Q: What does RPBE give for interstitial carbon at the asymmetric 48.9° Σ51 boundary (1 -4 0)/(-10 -2 7) in body-centred cubic molybdenum (site no. 64 of 123 in order of increasing energy from a machine-learning potential, 0.81 solutes per nm²) (remark: not checked against measurements)?
A: The segregation energy from its most stable site in bulk Mo (negative if bound) is -0.85 eV.